First-principles data

compound, case, method, remark, total energy difference with respect to the wurtzite-phase film [meV per formula unit]
"Sc-doped layered hexagonal GaN (33.3% of cation sites, layers held flat)", "epitaxially strained to the (0001) plane of the wurtzite phase at -3% biaxial strain, single Ga32Sc16N48 SQS", HSE06 on r2SCAN+rVV10 geometries, not checked against measurements, 497.9
"Y-doped layered hexagonal Al0.75Sc0.25N (8.33% of cation sites, layers held flat)", "epitaxially strained to the (0001) plane of the wurtzite phase at +3% biaxial strain, single Al32Sc12Y4N48 SQS", PBEsol, not checked against measurements, 76.0
"La-doped layered hexagonal GaN (16.7% of cation sites, layers held flat)", "epitaxially strained to the (0001) plane of the wurtzite phase at 0% biaxial strain, single Ga40La8N48 SQS", r²SCAN, not checked against measurements, 434.2
"Lu-doped layered hexagonal AlN (16.7% of cation sites, layers held flat)", "epitaxially strained to the (0001) plane of the wurtzite phase at +3% biaxial strain, single Al40Lu8N48 SQS", r²SCAN, not checked against measurements, 200.6
"Gd-doped layered hexagonal GaN (16.7% of cation sites, layers held flat)", "epitaxially strained to the (0001) plane of the wurtzite phase at -3% biaxial strain, single Ga40Gd8N48 SQS", r²SCAN, not checked against measurements, 515.3
"Gd-doped layered hexagonal GaN (8.33% of cation sites, layers held flat)", "epitaxially strained to the (0001) plane of the wurtzite phase at +2% biaxial strain, single Ga44Gd4N48 SQS", HSE06 on r2SCAN+rVV10 geometries, not checked against measurements, 429.4
"AlN:Zn,Si (8.33 and 8.33 cat%, respectively), layered hexagonal structure with the layers fixed flat", "epitaxially strained to the (0001) plane of the wurtzite phase at +3% biaxial strain, single Al40Zn4Si4N48 SQS", HSE06 on r2SCAN+rVV10 geometries, not checked against measurements, 249.5
"Gd-doped layered hexagonal AlN (16.7% of cation sites, layers held flat)", "epitaxially strained to the (0001) plane of the wurtzite phase at -3% biaxial strain, single Al40Gd8N48 SQS", r²SCAN, not checked against measurements, 539.1
"La-doped layered hexagonal GaN (33.3% of cation sites, layers held flat)", "epitaxially strained to the (0001) plane of the wurtzite phase at +3% biaxial strain, single Ga32La16N48 SQS", LDA, not checked against measurements, 276.7
"Lu-doped layered hexagonal GaN (8.33% of cation sites, layers held flat)", "epitaxially strained to the (0001) plane of the wurtzite phase at +3% biaxial strain, single Ga44Lu4N48 SQS", LDA, not checked against measurements, 368.6
"La-doped layered hexagonal Al0.75Sc0.25N (8.33% of cation sites, layers held flat)", "epitaxially strained to the (0001) plane of the wurtzite phase at 0% biaxial strain, single Al32Sc12La4N48 SQS", r2SCAN+rVV10, not checked against measurements, 342.5
layered hexagonal (held flat) GaN with B on 4.17% of the cation sites, "clamped to the wurtzite phase's (0001) plane at -2% biaxial strain, one quasi-random Ga46B2N48 cell", PBEsol, not checked against measurements, 598.3